Simulation summary

Q: What does DFT (LDA) give for a sheet of ZrSeTe (P3m1) (3-layer stack) (remark: doubtful)?
A: The E_vac − E_F is 5.14 eV.